First-principles data

HSE06 predicts that the O interstitial at the a-SiO2/a-InGaZnO4 interface, structural model 2 (distance to interface 2 = 1.1 Å, in a-SiO2, local coordination 1 In + 1 O at q = +1, 3 In at q = -2) (remark: one site in one model; a metastable level; the glass itself may hold the carrier; includes a wider rearrangement of the stack; the defect moves or rebonds away from this site; not converged with the cell's size; this method missed its lab check) has a (0/-1) charge transition level above the VBM of amorphous InGaZnO4 of 2.37 eV, a CTL (0/-1) depth below the a-InGaZnO4 CBM of 0.25 eV, a (0/-1) charge transition level above the VBM of amorphous SiO2 of 3.11 eV, a CTL (0/-1) depth below the a-SiO2 CBM of 4.37 eV, a (-1/-2) charge transition level above the VBM of amorphous InGaZnO4 of 0.96 eV and a CTL (-1/-2) depth below the a-InGaZnO4 CBM of 1.66 eV.